Calculations on the etch step (*Cl)(*O)(*OH)2AlCl2 → the surface without it + AlCl3(g) (AlCl3 leaving; once the site has reacted with 3 HCl) on pristine amorphous Al2O3 (at the Al that starts bonded to O at 1.87, O at 1.94, O at 1.99, Cl at 2.25, Cl at 2.35 and Cl at 2.43 Å, whose 1.94 Å bond breaks, whose 1.87 Å bond breaks, whose 1.99 Å bond breaks, 1.11 nm² cell) with r2SCAN+rVV10 (remark: not checked against measurements; a higher saddle may lie on the way; it's only for a move to another site; one patch of a glass that a learned potential made; the saddle covers only part of the step; the saddle may be that of another motion) yield a kinetic barrier relative to an intermediate state of 1.06 eV, a back-reaction barrier from an intermediate of 0.59 eV and an overall Ea (max. rise from any state to a later one, incl. desorption) of 3.15 eV.
With HSE06-D3(BJ)//r2SCAN+rVV10, we obtain for the reaction NH3(g) + CH3* → NH2* + CH4(g) (exchange with a surface group; the molecule's H atom bonds to the surface group's C atom, and the rest of the molecule stays on the surface) at a surface Ga atom on otherwise clean GaN(10-10), one In in the nearest like top site (not bonded to the site) (a neighbouring N bears H, 1.32 nm² cell) (remark: not checked against measurements; a higher saddle may lie on the way; the barrier may be largely the molecule's release from another site; the saddle may be that of another motion) a barrier height referenced to the adsorbed state of 1.54 eV, an apparent activation energy (TS relative to the separated reactants) of -0.11 eV and a reverse activation barrier with an intermediate as starting state of 1.41 eV.
With rev-vdW-DF2//r2SCAN+rVV10, we obtain for the etch step *Zn + *OH + HF(g) → *Zn-F + H2O(g) (HF turning OH into H2O) on hydroxylated wurtzite ZnO(10-10), with 3.0 terminal OH, 3.0 bridging OH and 3.0 H2O per nm² (1.34 nm² cell) (remark: not checked against measurements) an E_act (adsorbed reactants → TS) of 0.19 eV, an E(TS) − E(separated reactants) of -0.61 eV, a backward activation energy Ea,b (adsorbed products as reference) of 0.35 eV and an overall Ea (max. rise from any state to a later one, incl. desorption) of 0.67 eV.
With RPBE//r2SCAN+rVV10, we obtain for the reaction N-H* + Cu(acac)2 → N-Cu(acac)* + Hacac (first ligand exchange) on β-Si3N4(0001) with 6.0 NH2 and 6.0 NH per nm² (1.50 nm² cell) (remark: r2SCAN+rVV10 missed its lab check on barriers; a higher saddle may lie on the way; the saddle covers only a later part of the step) a barrier height referenced to the adsorbed state of 1.11 eV, an apparent activation energy (TS relative to the separated reactants) of 1.61 eV and an effective energy barrier including the desorption step (largest climb from any state to any later state) of 1.61 eV.
With r2SCAN+rVV10, we obtain for the reaction O-Zr(NEtMe)(OH)2* + H2O → O-Zr(OH)3* + HNEtMe (co-reactant's ligand exchange; following O-H* + Zr(NEtMe)4 → O-Zr(NEtMe)3* + HNEtMe and then O-Zr(NEtMe)3* + H2O → O-Zr(NEtMe)2(OH)* + HNEtMe and then O-Zr(NEtMe)2(OH)* + H2O → O-Zr(NEtMe)(OH)2* + HNEtMe; the grafted Zr is bonded to one O and one OH of the surface) on α-cristobalite SiO2(101) with 4.9 single silanols per nm² (1.63 nm² cell) (remark: this method missed its lab check on barriers) an E_act (adsorbed reactants → TS) of 0.17 eV, a ΔE‡ relative to separated reactants of -0.58 eV, a reverse energy barrier from the product state before desorption of 1.07 eV and an overall Ea (max. rise from any state to a later state, incl. desorption) of 1.10 eV.
Calculations on the etch step CHF3(g) → CF (on 3 Ta) + F (on 1 Ta) + F (on 3 Ta) + H (on 1 Ta), where that H hasn't left its own atom, but only leans on the surface (CHF3 breaking its C-F bond) on unpassivated θ-TaN(0001) terminated by Ta (0.89 nm² cell) with rev-vdW-DF2//r2SCAN+rVV10 (remark: not checked against measurements; a structure isn't fully relaxed; its electronic state is in doubt; the surface is metastable, as it has a lower form) yield an E(TS) − E(adsorbed state) of 0.70 eV, an energy of the transition state relative to the isolated reactants of 0.59 eV, a backward reaction barrier of 5.46 eV and an effective barrier, defined as the largest rise from any state to a later state of 0.70 eV.
With RPBE//r2SCAN+rVV10, we obtain for the ligand transfer F* + Si(CH3)3(NMe2) → NMe2* + SiF(CH3)3, which hands NMe2 to the added Al atom (originally bonded to 5 F) on α-AlF3(01-12) with one added AlF3 unit (1.92 nm² cell) (remark: r2SCAN+rVV10 missed its lab check on barriers) an E(TS) − E(adsorbed state) of 1.88 eV, an energy of the transition state relative to the isolated reactants of 1.38 eV and a transition-state energy relative to the adsorbed products of 1.17 eV.
Calculations on the etch step (*Ge)2GeI2 + HI(g) → (*Ge)GeI3 + *GeH (HI breaking the Ge-Ge back bond; once the site has reacted with 1 HI) on Ge(100)-(2×1), with one H on each dimer atom (1.28 nm² cell) with rev-vdW-DF2//r2SCAN+rVV10 (remark: r2SCAN+rVV10 missed its lab check on barriers; a lower path may exist) yield an E_act (adsorbed reactants → TS) of 1.08 eV, an E(TS) − E(separated reactants) of 0.81 eV, a ΔE‡_rev of 1.26 eV and an overall Ea (max. rise from any state to a later state) of 1.08 eV.
Calculations on the reaction O-SnI3* + H2O → O-SnI2(OH)* + HI (co-reactant's ligand exchange; following O-H* + SnI4 → O-SnI3* + HI; the grafted Sn is bonded to one O and two OH of the surface) on hydroxylated β-Ga2O3(010), with 5.8 terminal OH and 5.8 bridging OH per nm² (1.37 nm² cell) with HSE06-D3(BJ)//r2SCAN+rVV10 (remark: r2SCAN+rVV10 missed its lab check on barriers; a higher saddle may lie on the way; the barrier may be largely the molecule's release from another site; the saddle covers only part of the step) yield a barrier height referenced to the adsorbed state of 1.34 eV, an apparent activation energy (TS relative to the separated reactants) of 0.51 eV and an effective energy barrier including the desorption step (largest climb from any state to any later state) of 1.71 eV.
With RPBE//r2SCAN+rVV10, we obtain for the etch step *Ga + *AsH2 + HF(g) → *Ga-F + AsH3(g) (HF turning AsH2 into AsH3; once the site has reacted with 2 HF) on pristine GaAs(110) (1.35 nm² cell) (remark: not checked against measurements) an E_act (adsorbed reactants → TS) of 0.15 eV, an E(TS) − E(separated reactants) of 0.26 eV and a backward activation energy Ea,b (adsorbed products as reference) of 0.35 eV.
With HSE06-D3(BJ)//r2SCAN+rVV10, we obtain for the etch step Cl2(g) → Cl (on a further Si) + Cl (on a further Si), with the surface's Si-Si and Si-Si parted, and Si-H formed (the first reaction of Cl2 near the Si-Si back bond of (*Si)2SiCl2; once the site has reacted with 1 HCl) on Si(111), with one H on each top Si atom (1.15 nm² cell) (remark: r2SCAN+rVV10 missed its lab check on barriers; another bond may react more easily; its electronic state is in doubt) an E(TS) − E(adsorbed state) of 0.93 eV, an energy of the transition state relative to the isolated reactants of 0.66 eV, a backward reaction barrier of 1.63 eV and an effective barrier, defined as the largest rise from any state to a later state of 0.93 eV.
Calculations on the ligand transfer Cl* + Hhfac → hfac* + HCl, which hands hfac to a top Cu atom (originally bonded to 3 Cl) on CuCl (110) surface (1.60 nm² cell) with rev-vdW-DF2//r2SCAN+rVV10 (remark: r2SCAN+rVV10 missed its lab check on barriers; a lower path may exist; no saddle was found; the product has a lower form; the whole slab distorted, so it may not be the real surface) yield an E(TS) − E(adsorbed state) of 1.60 eV and an overall activation barrier including product desorption (maximum energy increase from any state to a subsequent one) of 1.60 eV.
Calculations on the etch step CH3F(g) → CH3 (on 1 O) + F (on 1 Ti), with the surface's Ti-O parted (CH3F breaking its C-F bond) on unmodified anatase TiO2(001) (1.28 nm² cell) with rev-vdW-DF2//r2SCAN+rVV10 (remark: not checked against measurements; a higher saddle may lie on the way; the saddle covers only a later part of the step; the surface is metastable, as it has a lower form) yield an E(TS) − E(adsorbed state) of 1.15 eV and an energy of the transition state relative to the isolated reactants of 0.60 eV.
With r2SCAN+rVV10, we obtain for the etch step *Zr + *OH + HF(g) + HF(g) → *Zr-F + HF(g) + H2O(g) (HF turning OH into H2O, with a second HF as the proton's relay) on hydroxylated monoclinic ZrO2(001) (7.5 nm⁻² bridging OH) (1.07 nm² cell) (remark: not checked against measurements; no saddle was found; the barrier from the intact adsorbed state is unknown) an energy barrier measured from the path's initial state of 0.00 eV.
With HSE06-D3(BJ)//r2SCAN+rVV10 with a CCSD(T) cluster correction, we obtain for the etch step (*C)2(*CH)CH + HCl(g) → (*C)2CHCl + *CH2 (HCl breaking the C-C dimer bond) on H-terminated diamond(100)-(2×1), one H per dimer atom (1.01 nm² cell) (remark: r2SCAN+rVV10 missed its lab check on barriers; a higher saddle may lie on the way; the saddle covers only a later part of the step) an E_act (adsorbed reactants → TS) of 2.46 eV, an E(TS) − E(separated reactants) of 2.30 eV and an overall Ea (max. rise from any state to a later state) of 2.46 eV.
Calculations on the reaction H* + H* → H2(g) (recombinative desorption) at neighbouring atoms of two dimers in one row (Ge-H and Si-H) on Ge(001) surface with a 2×1 surface unit cell and H termination (2.56 nm² cell) with HSE06-D3(BJ)//r2SCAN+rVV10 with a ωB97M-V cluster correction (remark: r2SCAN+rVV10 missed its lab check on barriers) yield an activation barrier of 2.51 eV and an effective energy barrier including the desorption step (largest climb from any state to any later state) of 2.51 eV.
With HSE06-D3(BJ)//r2SCAN+rVV10, we obtain for the etch step CCl4(g) → CCl3 (near the surface, with no covalent bond to it) + Cl (on 1 Zn), where the CCl3 is held as a cation (CCl4 breaking its C-Cl bond) on bare zinc-blende ZnS(110) (1.22 nm² cell) (remark: not checked against measurements; the saddle may be that of another motion) an E(TS) − E(adsorbed state) of 1.27 eV, an energy of the transition state relative to the isolated reactants of 0.69 eV, a backward reaction barrier of 0.08 eV and an effective barrier, defined as the largest rise from any state to a later state of 1.27 eV.
With HSE06-D3(BJ)//r2SCAN+rVV10, we obtain for the reaction PH3(g) + CH3* → PH2* + CH4(g) (exchange with a surface group; the molecule's H atom bonds to the surface group's C atom, and the rest of the molecule stays on the surface) at a surface Al atom on otherwise clean (110)-oriented AlSb surface (a neighbouring Sb bears H, 1.61 nm² cell) (remark: not checked against measurements; the barrier may be largely the molecule's release from another site) a barrier height referenced to the adsorbed state of 1.31 eV, an apparent activation energy (TS relative to the separated reactants) of 0.06 eV and an energy barrier of the reverse surface reaction, from adsorbed products of 0.81 eV.
Calculations on the ligand transfer F* + SOCl2 → Cl* + SOFCl, which hands Cl to a top Zr atom (originally bonded to 6 F) on β-ZrF4(-111) (1.80 nm² cell) with HSE06-D3(BJ)//r2SCAN+rVV10 (remark: r2SCAN+rVV10 missed its lab check on barriers; the barrier may be largely the molecule's release from another site) yield an E(TS) − E(adsorbed state) of 1.59 eV, an energy of the transition state relative to the isolated reactants of 0.82 eV and a transition-state energy relative to the adsorbed products of 0.04 eV.
Calculations on the reaction AsH2C(CH3)3(g) + CH3* → AsHC(CH3)3* + CH4(g) (exchange with a surface group; the molecule's H atom bonds to the surface group's C atom, and the rest of the molecule stays on the surface) at a surface Ga atom on otherwise clean GaP(001)-2×4 with mixed dimers (a neighbouring P bears H, 2.36 nm² cell) with rev-vdW-DF2//r2SCAN+rVV10 (remark: not checked against measurements; the barrier may be largely the molecule's release from another site) yield an E_act (adsorbed reactants → TS) of 1.77 eV, a ΔE‡ relative to separated reactants of 0.91 eV and a reverse energy barrier from the product state before desorption of 2.14 eV.
Calculations on the etch step PF3(g) → F (on 1 Ga) + PF2 (on 1 Ga and 1 N), with the surface's Ga-N formed, and Ga-N parted (PF3 breaking its P-F bond) on pristine GaN(10-10) (0.99 nm² cell) with r2SCAN+rVV10 (remark: not checked against measurements; the path starts from an adduct; the saddle covers only a later part of the step) yield an E_act (adsorbed reactants → TS) of 0.02 eV, an E(TS) − E(separated reactants) of -0.77 eV and an overall Ea (max. rise from any state to a later state) of 0.02 eV.
Calculations on the ligand transfer F* + PCl3 → Cl* + PFCl2, which hands Cl to a top Li atom (originally bonded to 5 F) on LiF(100) (1.18 nm² cell) with rev-vdW-DF2//r2SCAN+rVV10 (remark: r2SCAN+rVV10 missed its lab check on barriers; the products lie above the transition state; the saddle covers only part of the step) yield an E(TS) − E(adsorbed state) of 1.44 eV and an energy of the transition state relative to the isolated reactants of 1.11 eV.
Calculations on the reaction SiH4(g) → SiH3* + H* (dissociative adsorption; SiH3 goes to the Ga atom and H to the Sb atom) at two bonded surface atoms (bare Ga and bare Sb) on clean GaSb(110) surface (1.58 nm² cell) with RPBE//r2SCAN+rVV10 (remark: r2SCAN+rVV10 missed its lab check on barriers) yield a barrier height referenced to the adsorbed state of 1.18 eV, an apparent activation energy (TS relative to the separated reactants) of 1.30 eV, a backward reaction barrier of 0.60 eV and an energetic span of the reaction path (largest rise from any state to a later one) of 1.30 eV.
Calculations on the reaction TiCl3* → TiCl2* + Cl* (further dissociation; following TiCl4 → TiCl3* + Cl*; the grafted Ti is bonded to seven Co of the surface) on bare Co(0001) facet (0.84 nm² cell) with rev-vdW-DF2//r2SCAN+rVV10 (remark: not checked against measurements) yield an activation barrier of 0.41 eV and a backward reaction barrier of 0.14 eV.
Calculations on the reaction O-H* + GaMe3 → O-GaMe2* + CH4 (first ligand exchange) on a-InGaZnO4 slab with a surface OH concentration of 6.9 per nm² (1.16 nm² cell) with rev-vdW-DF2//r2SCAN+rVV10 (remark: r2SCAN+rVV10 missed its lab check on barriers; one patch of a glass that a learned potential made) yield an E_act (adsorbed reactants → TS) of 0.56 eV, a ΔE‡ relative to separated reactants of -0.53 eV and a reverse energy barrier from the product state before desorption of 1.62 eV.
With HSE06-D3(BJ)//r2SCAN+rVV10, we obtain for the ligand transfer F* + AlCl(CH3)2 → Cl* + AlF(CH3)2, which hands Cl to a top Y atom (originally bonded to 8 F) on YF3 (010) surface (1.66 nm² cell) (remark: r2SCAN+rVV10 missed its lab check on barriers; a higher saddle may lie on the way; a lower path may exist) an E(TS) − E(adsorbed state) of 0.37 eV, an energy of the transition state relative to the isolated reactants of -1.22 eV, a transition-state energy relative to the adsorbed products of 0.81 eV and an overall activation barrier including product desorption (maximum energy increase from any state to a subsequent one) of 1.88 eV.
With rev-vdW-DF2//r2SCAN+rVV10, we obtain for the reaction NH3 → NH2* + H* (dissociative adsorption) on bare Pd(111) facet (1.05 nm² cell) (remark: r2SCAN+rVV10 missed its lab check on barriers; its electronic state is in doubt) a barrier height referenced to the adsorbed state of 1.50 eV, an apparent activation energy (TS relative to the separated reactants) of 0.52 eV and a backward reaction barrier of 1.10 eV.
Calculations on the reaction H2(g) → H* + H* (dissociative adsorption) at the two atoms of one dimer (bare As and bare As) on clean AlAs(001)-c(4×4)β (the dimer is the middle one of its block, 1.28 nm² cell) with rev-vdW-DF2//r2SCAN+rVV10 (remark: r2SCAN+rVV10 missed its lab check on barriers) yield a barrier height referenced to the adsorbed state of 2.07 eV and an apparent activation energy (TS relative to the separated reactants) of 2.04 eV.
With ωB97M-V//r2SCAN+rVV10, we obtain for the reaction O-H* + O-Zr(NMe2)3* → (O)2Zr(NMe2)2* + HNMe2 (later ligand exchange; following O-H* + Zr(NMe2)4 → O-Zr(NMe2)3* + HNMe2; the grafted Zr is bonded to one O and two OH of the surface) on hydroxyl-terminated hexagonal La2O3(0001) with a surface OH density of 10.0 nm⁻² (1.20 nm² cell) (remark: r2SCAN+rVV10 missed its lab check on barriers) an activation barrier of 0.36 eV, an energy barrier of the reverse surface reaction, from adsorbed products of 0.84 eV and an effective energy barrier including the desorption step (largest climb from any state to any later state) of 0.78 eV.
With r2SCAN+rVV10, we obtain for the etch step (*NH)2(*O)Si(OH) + H2O(g) + H2O(g) → (*NH)2Si(OH)2 + *OH + H2O(g) (H2O breaking the Si-O back bond, with a second H2O as the proton's relay) on amorphous Si2N2O surface with 1.7 NH2/nm², 3.4 OH/nm² and 3.4 NH/nm² (at the Si that starts bonded to O at 1.62, O at 1.66, N at 1.70 and N at 1.73 Å, whose 1.66 Å bond breaks, 1.18 nm² cell) (remark: this method missed its lab check on barriers; its edge-sharing tetrahedra may be unusually reactive; one patch of a glass that a learned potential made; one site of one small amorphous model; the surface is metastable, as it has a lower form) an E_act (adsorbed reactants → TS) of 2.27 eV, an E(TS) − E(separated reactants) of 0.79 eV and a backward activation energy Ea,b (adsorbed products as reference) of 1.90 eV.
Calculations on the reaction N-Ti(NEtMe)3* + NH3 → N-Ti(NH2)(NEtMe)2* + HNEtMe (co-reactant's ligand exchange; following N-H* + Ti(NEtMe)4 → N-Ti(NEtMe)3* + HNEtMe; the grafted Ti is bonded to one N of the surface) on TiN(111), with a full layer of NH in the places of the next N (0.93 nm² cell) with RPBE//r2SCAN+rVV10 (remark: r2SCAN+rVV10 missed its lab check on barriers; a lower path may exist) yield a barrier height referenced to the adsorbed state of 2.27 eV, an apparent activation energy (TS relative to the separated reactants) of 2.37 eV, a reverse activation barrier with an intermediate as starting state of 2.54 eV and an effective energy barrier including the desorption step (largest climb from any state to any later state) of 2.37 eV.
Calculations on the reaction SiH2Cl2(g) → SiH2Cl* + Cl* (dissociative adsorption; SiH2Cl goes to the P atom and Cl to the Ge atom) at the two atoms of one dimer (bare Ge and bare P) on otherwise H-covered Ge(001)-2×1 (2.56 nm² cell) with r2SCAN+rVV10 (remark: this method missed its lab check on barriers) yield a barrier height referenced to the adsorbed state of 0.42 eV, an apparent activation energy (TS relative to the separated reactants) of 0.03 eV, a backward reaction barrier of 0.36 eV and an energetic span of the reaction path (largest rise from any state to a later one) of 0.42 eV.